Computed values

O interstitial near the Si4O5N2–Si(001) interface, 0.1 Å from interface 1 in a-Si4O5N2, bonded to 2 Si for q = 0 and to 2 Si for q = -2; DFT-HSE06 (remark: one site in one model; shallow levels aren't counted); Fermi-level-independent charge state within the band gap of Si 0.00 e